Calculated properties

trigonal NiCu3Ag2 (P-3m1, #164) by r²SCAN+SOC → electronic DOS in a window of about ±0.2 eV centered on the Fermi energy 0.451 states/eV per atom
AlBr2I (P-1) by r²SCAN+D3(BJ) → volume 37.7 A^3/atom